{"compound": "MgCa2Ba", "space_group": "I4/mmm, no. 139", "method": "r²SCAN", "CIE L*": 76, "colour parameter a*": 14, "CIELAB b* (+ yellow, − blue)": -1, "CIELAB chroma C*": 14}
{"compound": "USb2S6", "space_group": "C2/m, no. 12", "method": "HSE06", "calculated band gap [eV]": 1.07}